According to HSE06 (partly with r2SCAN force constants) + T-matrix and Boltzmann transport, a platinum-on-carbon substitution in β-carborundum (1E20 defects/cc, defect charge +2, free-carrier scattering off) (remark: the same calculation in r2SCAN missed its lab check on dopants that give free carriers; the defect's scattering is probably a little low; from a small supercell, whose images affect the defect strongly) has a mean phonon-defect scattering rate (2 THz) of 25 ns⁻¹, a mean phonon-defect scattering rate (3 THz) of 100 ns⁻¹, a mean phonon-defect scattering rate (4 THz) of 27 ns⁻¹, a mean phonon-defect scattering rate (6 THz) of 35 ns⁻¹, a mean phonon-defect scattering rate (8 THz) of 100 ns⁻¹ and a mean phonon-defect scattering rate (12 THz) of 120 ns⁻¹.

According to HSE06 (partly with r2SCAN force constants) + T-matrix and Boltzmann transport, an arsenic-on-oxygen substitution in α-gallium sesquioxide in R-3c (1E20 defects/cc, defect charge -1, free-carrier scattering off) (remark: the same calculation in r2SCAN missed its lab check on dopants that give free carriers; the defect's scattering is probably a little low) has a mean phonon-defect scattering rate (1.5 THz) of 37 ns⁻¹, a mean phonon-defect scattering rate (2 THz) of 190 ns⁻¹, a mean phonon-defect scattering rate (3 THz) of 190 ns⁻¹, a mean phonon-defect scattering rate (4 THz) of 150 ns⁻¹, a mean phonon-defect scattering rate (6 THz) of 150 ns⁻¹ and a mean phonon-defect scattering rate (8 THz) of 200 ns⁻¹.

According to r2SCAN + T-matrix and Boltzmann transport, a hafnium-on-aluminum substitution in corundum (aluminum(III) oxide) (1E20 defects/cc, defect charge +1, free-carrier scattering off) (remark: this method missed its lab check on dopants that give free carriers; the defect's scattering is probably a little low) has a mean phonon-defect scattering rate (2 THz) of 4.9 ns⁻¹, a mean phonon-defect scattering rate (3 THz) of 130 ns⁻¹, a mean phonon-defect scattering rate (4 THz) of 430 ns⁻¹, a mean phonon-defect scattering rate (6 THz) of 92 ns⁻¹, a mean phonon-defect scattering rate (8 THz) of 100 ns⁻¹ and a mean phonon-defect scattering rate (12 THz) of 140 ns⁻¹.

According to HSE06 (partly with r2SCAN force constants) + T-matrix and Boltzmann transport, a sodium-on-aluminum substitution in wurtzite aluminium nitride (1E20 defects/cc, defect charge -2, free-carrier scattering off) (remark: the same calculation in r2SCAN missed its lab check on dopants that give free carriers; the defect's scattering is probably a little low) has a mean phonon-defect scattering rate (2 THz) of 0.52 ns⁻¹, a mean phonon-defect scattering rate (3 THz) of 3.0 ns⁻¹, a mean phonon-defect scattering rate (4 THz) of 13 ns⁻¹, a mean phonon-defect scattering rate (6 THz) of 180 ns⁻¹, a mean phonon-defect scattering rate (8 THz) of 110 ns⁻¹ and a mean phonon-defect scattering rate (12 THz) of 110 ns⁻¹.

At the HSE06 (partly with r2SCAN force constants) + T-matrix and Boltzmann transport level, a substitutional iridium impurity in carbon in Fd-3m (1E20 defects/cc, defect charge +1, free-carrier scattering off) (remark: the same calculation in r2SCAN missed its lab check on dopants that give free carriers; from a small supercell, whose images affect the defect strongly) shows a mean phonon-defect scattering rate (4 THz) of 84 ns⁻¹, a mean phonon-defect scattering rate (6 THz) of 230 ns⁻¹, a mean phonon-defect scattering rate (8 THz) of 57 ns⁻¹, a mean phonon-defect scattering rate (12 THz) of 45 ns⁻¹, a mean phonon-defect scattering rate (16 THz) of 88 ns⁻¹ and a mean phonon-defect scattering rate (24 THz) of 110 ns⁻¹.

According to HSE06 (partly with r2SCAN force constants) + T-matrix and Boltzmann transport, a magnesium-on-gallium substitution in zinc-blende gallium monoarsenide in F-43m (1E20 defects/cc, defect charge -1, free-carrier scattering off) (remark: the same calculation in r2SCAN missed its lab check on dopants that give free carriers; the defect's scattering is probably a little low) has a mean phonon-defect scattering rate (0.5 THz) of 0.024 ns⁻¹, a mean phonon-defect scattering rate (1 THz) of 0.43 ns⁻¹, a mean phonon-defect scattering rate (1.5 THz) of 3.6 ns⁻¹, a mean phonon-defect scattering rate (2 THz) of 24 ns⁻¹, a mean phonon-defect scattering rate (3 THz) of 20 ns⁻¹ and a mean phonon-defect scattering rate (4 THz) of 5.2 ns⁻¹.

At the PBEsol (partly with r2SCAN force constants) + T-matrix and Boltzmann transport level, a vanadium-on-hafnium substitution in monoclinic hafnium(IV) oxide (1E20 defects/cc, defect charge +1, free-carrier scattering off) (remark: the same calculation in r2SCAN missed its lab check on dopants that give free carriers; the defect's scattering is probably a little low; the host's anharmonic force constants fit less well than usual) shows a mean phonon-defect scattering rate (1.5 THz) of 2.8 ns⁻¹, a mean phonon-defect scattering rate (2 THz) of 10 ns⁻¹, a mean phonon-defect scattering rate (3 THz) of 44 ns⁻¹, a mean phonon-defect scattering rate (4 THz) of 57 ns⁻¹, a mean phonon-defect scattering rate (6 THz) of 81 ns⁻¹ and a mean phonon-defect scattering rate (8 THz) of 140 ns⁻¹.

According to HSE06 (partly with r2SCAN force constants) + T-matrix and Boltzmann transport, a fluorine-on-nitrogen substitution in c-boron nitride (neutral defects at 1e20 cm⁻³) (remark: the same calculation in r2SCAN missed its lab check; from a small supercell, whose images affect the defect strongly; rough, as a distortion around the defect is nearly unstable) has a mean phonon-defect scattering rate (3 THz) of 2.5 ns⁻¹, a mean phonon-defect scattering rate (4 THz) of 37 ns⁻¹, a mean phonon-defect scattering rate (6 THz) of 40 ns⁻¹, a mean phonon-defect scattering rate (8 THz) of 170 ns⁻¹, a mean phonon-defect scattering rate (12 THz) of 77 ns⁻¹ and a mean phonon-defect scattering rate (16 THz) of 140 ns⁻¹.

At the HSE06 (partly with r2SCAN force constants) + T-matrix and Boltzmann transport level, O on Ge's site in zinc-blende GeSi in F-43m (ordered model, neutral, O relaxed off the site, like an interstitial beside a vacancy, 1e20 defects/cm³) (remark: the same calculation in r2SCAN missed its lab check; from a small supercell, whose images affect the defect strongly; the real, disordered material conducts heat much less well) shows a mean phonon-defect scattering rate (0.5 THz) of 0.062 ns⁻¹, a mean phonon-defect scattering rate (1 THz) of 1.1 ns⁻¹, a mean phonon-defect scattering rate (1.5 THz) of 9.5 ns⁻¹, a mean phonon-defect scattering rate (2 THz) of 86 ns⁻¹, a mean phonon-defect scattering rate (3 THz) of 83 ns⁻¹ and a mean phonon-defect scattering rate (4 THz) of 120 ns⁻¹.

At the r2SCAN + T-matrix and Boltzmann transport level, a nickel-on-zinc substitution in wurtzite zinc monoxide in P6_3mc (1 × 10^20 defects per cm^3, each with charge +1 and 3 unpaired electrons, no phonon scattering by free carriers) (remark: this method missed its lab check on dopants that give free carriers; the defect's scattering is probably a little low; leaves out scattering by the defect's spin or reorientation) shows a mean phonon-defect scattering rate (1.5 THz) of 0.43 ns⁻¹, a mean phonon-defect scattering rate (2 THz) of 1.2 ns⁻¹, a mean phonon-defect scattering rate (3 THz) of 11 ns⁻¹ and a mean phonon-defect scattering rate (4 THz) of 16 ns⁻¹.

At the r2SCAN + T-matrix and Boltzmann transport level, O on As's site in zinc-blende AlAs in F-43m (charge +1, O relaxed off the site, no free-carrier scattering, 1e20 defects/cm³) (remark: this method missed its lab check on dopants that give free carriers; the defect's scattering is probably a little low) shows a mean phonon-defect scattering rate (0.5 THz) of 0.038 ns⁻¹, a mean phonon-defect scattering rate (1 THz) of 0.71 ns⁻¹, a mean phonon-defect scattering rate (1.5 THz) of 4.9 ns⁻¹, a mean phonon-defect scattering rate (2 THz) of 28 ns⁻¹, a mean phonon-defect scattering rate (3 THz) of 76 ns⁻¹ and a mean phonon-defect scattering rate (4 THz) of 110 ns⁻¹.

At the HSE06 (partly with r2SCAN force constants) + T-matrix and Boltzmann transport level, a vanadium-on-indium substitution in cubic indium monophosphide in F-43m (1×10^20 uncharged defects per cm³, each with 2 unpaired electrons) (remark: the same calculation in r2SCAN missed its lab check; leaves out scattering by the defect's spin or reorientation) shows a mean phonon-defect scattering rate (0.5 THz) of 0.028 ns⁻¹, a mean phonon-defect scattering rate (1 THz) of 0.62 ns⁻¹, a mean phonon-defect scattering rate (1.5 THz) of 4.3 ns⁻¹, a mean phonon-defect scattering rate (2 THz) of 19 ns⁻¹ and a mean phonon-defect scattering rate (3 THz) of 76 ns⁻¹.